| Compound | Space group | Case | Method | Remark | Result | expt. |
|---|---|---|---|---|---|---|
| BaGa$_4$ (100) surface | I4/mmm, No. 139 | film thickness 13.6 Å | HSE06 | - | calculated band-gap energy 0.00 eV | - |
| ScTaAu8 | P4/m | - | HISS+SOC | - | electronic DOS in a window of about ±0.4 eV centered on the Fermi energy 0.240 states/eV per atom; formation energy referenced to the I4/m phases of TaAu$_4$ and ScAu$_4$ -33.12 meV per atom | - |
| ordered Ga$_{0.6}$Al$_{0.4}$As (100) surface | I$\bar{4}$m2, No. 119 | film thickness 4.0 Å | HSE06 | - | calculated minimum direct energy gap 2.537 eV | Ga0.6Al0.4As (alloy, F-43m): band gap 1.92 eV (film, 296 K, band-edge photoluminescence peak energy, composition by AES) |
| cesium strontium bromide (11$\bar{2}$0) surface | R3c, No. 161 | film thickness 12.5 Å | HSEsol | - | calculated band-gap energy 5.24 eV | - |
| Rb2NbCl6 | Fm-3m | Bi substituting for Nb, 1 in 4 | r2SCAN | - | substitution energy E$_{sub}$ 1.36 eV | - |
| MnAl$_{10}$Au$_2$ | C2/m, No. 12 | dopants far apart | HSE06 | - | electronic DOS in a window of about ±0.4 eV centered on the Fermi energy 0.308 states/eV per atom; spin polarization around the Fermi energy -22.57 %; total magnetization of the cell 2.736 μB; largest atomic spin magnetic moment 3.388 μB | - |
| Sn$_3$Ge$_3$Se$_4$Te$_2$ | Cm, No. 8 | Bi atom occupying a Te lattice site ($\mathrm{Bi_{Te}}$) (next to 4 Ge and 2 Sn), site fraction 1/6 | HSE06 | - | calculated occupied-unoccupied gap 0.000 eV | - |
| Ti$_3$Cu$_4$Ge$_2$ (10$\bar{1}$0) surface | P$\bar{6}$2m, No. 189 | film thickness 5.3 Å | r²SCAN+rVV10 | - | work function 3.83 eV | - |
| Ba$_2$Cu$_4$Zn$_5$ | C2/m, No. 12 | Pt atom occupying a Cu lattice site ($\mathrm{Pt_{Cu}}$) (next to 2 Cu and 4 Zn), with 8.33% platinum | r²SCAN+SOC | - | electronic DOS in a window of about ±0.4 eV centered on the Fermi energy 0.438 states/eV per atom | - |
| ordered In$_{0.2}$Al$_{0.8}$As$_{0.4}$Sb$_{0.6}$ (010) surface | Cm, No. 8 | film thickness 6.4 Å | LDA | doubtful: it includes the strain energy of another functional's geometry | E$_{surf}$ 0.73 J/m2 | - |
| HfVGe | P4/nmm | (001) surface, 7.2 Å film | LDA | - | electronic DOS in a window of about ±0.2 eV centered on the Fermi energy 1.407 states/eV per atom | - |
| Ti$_6$PdBi | Pm$\bar{3}$, No. 200 | Sb atom occupying a Bi lattice site ($\mathrm{Sb_{Bi}}$), site fraction 1/4 | r²SCAN+SOC | - | electronic DOS in a window of about ±0.4 eV centered on the Fermi energy 1.028 states/eV per atom | - |
| Sc$_5$Si$_3$ | P6$_3$/mcm, No. 193 | As atom occupying a Sc lattice site ($\mathrm{As_{Sc}}$) (8-fold site), site fraction 1/20 | PET-OMAD-S (machine-learned potential) | - | substitution energy E$_{sub}$ 1.41 eV | - |
| Tl$_3$OAt | P6$_3$/mmc, No. 194 | neutral H interstitial defect ($\mathrm{H_{i}}$), supercell of 30 atoms | LDA | - | calculated occupied-unoccupied gap 0.087 eV | - |
| SrSn2Te3 | P-3m1 | - | revTPSS | - | calculated band-gap energy 0.73 eV | - |
| α-NbPd$_3$ | - | Sr atom occupying a Nb lattice site ($\mathrm{Sr_{Nb}}$), site fraction 1/9 | r2SCAN | - | unit cell dimension a 3.936 Å; unit-cell parameter c 8.061 Å; average of the 12 shortest interatomic distances from the doping site 2.921 Å; volume change per atom 2.238 % | - |
| ordered In$_{1.5}$Al$_{1.5}$BN$_4$ | Cmm2, No. 35 | Cd atom occupying an In lattice site ($\mathrm{Cd_{In}}$) (site 2 of 2), site fraction 1/6 | HSE06 | - | calculated widest band gap in the vicinity of the Fermi level 1.663 eV; calculated occupied-unoccupied gap 0.000 eV | - |
| CsLaIn$_2$I$_6$ | R3, No. 146 | - | r2SCAN | - | enthalpy of formation -1.40 eV atom⁻¹ | - |
| Ba$_3$ScTa$_2$O$_9$ | P$\bar{3}$m1, No. 164 | N atom occupying an O lattice site ($\mathrm{N_{O}}$) (next to 2 Ta), site fraction 1/18 | PBEsol | - | electronic DOS in a window of about ±0.4 eV centered on the Fermi energy 0.148 states/eV per atom | - |
| NaCuZr$_2$F$_{11}$ | P$\bar{1}$, No. 2 | neutral Zr self-interstitial ($\mathrm{Zr_{i}}$), supercell of 30 atoms | r2SCAN | - | total magnetization of the cell 0.000 μB; largest atomic spin magnetic moment 0.000 μB | - |
| CsRbOsO$_4$ | I$\bar{4}$, No. 82 | Ba atom occupying a Rb lattice site ($\mathrm{Ba_{Rb}}$), site fraction 1/4 | LDA | doubtful: it includes the strain energy of another functional's geometry | substitution energy E$_{sub}$ -1.95 eV | - |
| Fe$_6$Al$_2$B | P$\bar{6}$2m, No. 189 | neutral Al on the Fe site ($\mathrm{Al_{Fe}}$) (14-fold site), supercell of 27 atoms | HSE06 | - | electronic DOS in a window of about ±0.4 eV centered on the Fermi energy 0.269 states/eV per atom; spin polarization around the Fermi energy -39.60 %; total magnetization of the cell 43.17 μB; largest atomic spin magnetic moment 2.881 μB | - |
| D019 MoIr$_3$ | - | Lu atom occupying a Mo lattice site ($\mathrm{Lu_{Mo}}$), site fraction 1/6 | PBEsol | - | substitution energy E$_{sub}$ -0.83 eV | - |
| η2-AlCu | C2/m, No. 12 | Ni atom occupying a Cu lattice site ($\mathrm{Ni_{Cu}}$) (site 2 of 3), site fraction 1/15 | LDA | doubtful: it includes the strain energy of another functional's geometry | substitution energy E$_{sub}$ -0.96 eV | - |
| IrPt3 | P4/nmm | (100) surface, 4.1 Å film | PBEsol | - | E$_{surf}$ 2.63 J/m2 | - |
| Sn2WMoS8 | P-6m2 | - | BEEF-vdW | - | enthalpy of formation -0.40 eV atom⁻¹ | - |
| CaTa$_4$O$_{11}$ | P6$_3$22, No. 182 | S atom occupying an O lattice site ($\mathrm{S_{O}}$) (site 3 of 3), site fraction 1/22 | HSE06 | - | unit cell dimension a 6.214 Å; unit-cell parameter c 12.42 Å; average of the 2 shortest interatomic distances from the doping site 2.446 Å; volume change per atom 2.014 % | - |
| Cu6MoO8 | Pm-3 | As substituting for O, 1 in 16 | r2SCAN | doubtful | unit cell dimension a 5.491 Å; average of the 4 shortest interatomic distances from the doping site 2.448 Å; volume change per atom 3.287 % | - |
| D019 Ti3In | P63/mmc | Zr substituting for In, 16.7% Zr | BEEF-vdW | - | electronic DOS in a window of about ±0.4 eV centered on the Fermi energy 1.313 states/eV per atom | - |
| InAl$_5$As$_6$ | C2, No. 5 | neutral As-site vacancy ($\mathrm{V_{As}}$) (next to 4 Al), supercell of 48 atoms | M06-SX | - | calculated widest band gap in the vicinity of the Fermi level 1.025 eV; calculated occupied-unoccupied gap 0.629 eV; total magnetization of the cell 1 μB; largest atomic spin magnetic moment 0.083 μB | - |
| CaHSBr | P63mc | (11-20) surface, 4.3 Å film | LDA | doubtful: it includes the strain energy of another functional's geometry | E$_{surf}$ 0.31 J/m2 | - |
| Ti$_2$VSi$_2$Ge | Cmmm, No. 65 | - | r2SCAN | - | enthalpy of formation -0.42 eV atom⁻¹ | - |